- Ti5Au2Al(100) surface (space group No. 139), film thickness 10.0 Å: optB88-vdW (remark: doubtful: it includes the strain energy of another functional's geometry) surface energy 1.88 J/m²
- Sc3Rh2PdGa3 (space group No. 189): PET-OMat-S (machine-learned potential) volume 17.2 Å³ per atom
- NbMoN (space group P4/nmm), (100) surface, 7.7 Å film: HSE06 calculated band gap 0.00 eV
- Al3NP2 (space group No. 115): r2SCAN lattice constant a 3.631 Å, lattice constant c 15.03 Å
- YNi2Ga, slab model of the (11-20) surface, thickness ≈ 12 Å, indices referred to the ordered cell: MVS density of states within about 0.2 eV of the Fermi level 0.692 states/eV per atom
- PdTeSe (space group No. 11), neutral missing selenium atom, 48 atoms/cell: PBEsol density of states within about 0.4 eV of the Fermi level 0.448 states/eV per atom
- Cs2SnHgBr6 (space group Fm-3m), neutral Sn interstitial, 40-atom cell, from the pure elements: r2SCAN (remark: doubtful) defect formation energy 1.71 eV
- MgCu2GeSe4(100) surface (space group No. 121), film thickness 14.3 Å: HSE06 calculated band gap 1.45 eV
- Pt2ZnGa2 (space group No. 164), silver replacing zinc, 1 out of 6: HSE06 density of states within about 0.4 eV of the Fermi level 0.273 states/eV per atom
- TiMoAl4, slab model of the (001) surface, thickness ≈ 12 Å, indexed as {001} in the underlying tetragonal cell, Nb substituted for the outermost Ti: MS1 density of states within about 0.2 eV of the Fermi level 0.646 states/eV per atom
- YGeS(100) surface (space group No. 139), film thickness 3.7 Å: r2SCAN density of states within about 0.2 eV of the Fermi level 0.634 states/eV per atom
- CdHg5STe5 (space group No. 8): r2SCAN lattice constant a 15.16 Å, lattice constant b 4.579 Å, lattice constant c 12.87 Å
- NbZnGa (space group P4/nmm), (100) surface, 9.2 Å film: r2SCAN mean distance to the nearest neighbour 2.564 Å, distance between the film's outermost nuclei 7.913 Å, shortest distance between two atoms 2.493 Å
- SrPb2Te3 (space group P-3m1), (11-20) surface, 11.5 Å film: LDA (remark: doubtful: it includes the strain energy of another functional's geometry) surface energy 0.56 J/m²
- Cu3Al5 (space group C2/m), (100) surface, 9.2 Å film: AM05 work function 4.18 eV
- Pb4SnSe2Te3(010) surface (space group No. 44), film thickness 12.6 Å: optB88-vdW (remark: doubtful: it includes the strain energy of another functional's geometry) surface energy 0.28 J/m²
- Ga7P3As4 (space group No. 160): PET-MAD-S 1.6 (machine-learned potential) shear modulus (Hill average) 43.79 GPa, Young's modulus (Hill average) 108.5 GPa, elastic constant C11 135.5 GPa, elastic constant C12 40.43 GPa, elastic constant C13 31.46 GPa, elastic constant C33 144.8 GPa
- ordered Sn0.0625Si0.4375Ge0.5 (space group No. 115), aluminum replacing silicon (site 3 of 4), 1 out of 14: HSE06 substitution energy 0.34 eV
- Ba2LaRh(101) surface (space group No. 129), film thickness 8.0 Å: r²SCAN+SOC (remark: doubtful: it includes the strain energy of another functional's geometry) surface energy 0.56 J/m²
- Ta8Rh (space group I4/mmm), (100) surface, 9.7 Å film: r²SCAN+SOC calculated band gap 0.00 eV
- manganese aluminum (MnAl) (space group No. 221), tin replacing manganese, 1 out of 16: HISS density of states within about 0.4 eV of the Fermi level 0.329 states/eV per atom, spin polarisation near the Fermi level -30.47 %, largest spin moment on one atom 4.225 μB
- americium oxybromide (AmOBr) (space group No. 129), neutral missing americium atom, 24 atoms/cell: LDA+U (remark: doubtful) density of states within about 0.4 eV of the Fermi level 0.652 states/eV per atom, spin polarisation near the Fermi level 92.02 %
- Ruddlesden-Popper Sr2HfO4 (space group No. 139): HSE06 calculated band gap 5.25 eV
- face-centered cubic nickel: rMS-RPBEl density of states within about 0.4 eV of the Fermi level 1.211 states/eV per atom, spin polarisation near the Fermi level -73.34 %, largest spin moment on one atom 0.719 μB [lab value: ordered moment 0.6 μB (fcc, for Ni, 0 K, neutron diffraction)]
- ZrTe (space group P-6m2): rMS-RPBEl density of states within about 0.4 eV of the Fermi level 0.248 states/eV per atom
- titanium monoselenide (TiSe) (space group No. 187), tellurium replacing selenium, 1 out of 18: optB88-vdW (remark: doubtful: it includes the strain energy of another functional's geometry) substitution energy 1.36 eV
- Rb6Zr3S2F16 (space group No. 1), intermediate pair: OFR2 (remark: doubtful: it includes the strain energy of another functional's geometry) interaction energy of the pair (negative for attraction) -2.842 eV
- VRh3Ga2(110) surface (space group No. 123), film thickness 6.0 Å: PBEsol surface energy 2.02 J/m²
- SrCaBi6 (space group P4/mmm), Cd substituting for Bi (next to 8 Bi and 4 Sr), 1 in 24: r2SCAN (remark: doubtful) density of states within about 0.4 eV of the Fermi level 0.498 states/eV per atom
- WCr5 (space group No. 12): PBEsol elastic Debye temperature 517.0 K
- YNiZn3(010) surface (space group No. 11), film thickness 4.0 Å: LDA (remark: doubtful: it includes the strain energy of another functional's geometry) surface energy 1.43 J/m²
- ScPd2In7(100) surface (space group No. 139), film thickness 9.0 Å: SevenNet-0 (machine-learned potential) surface energy 0.53 J/m²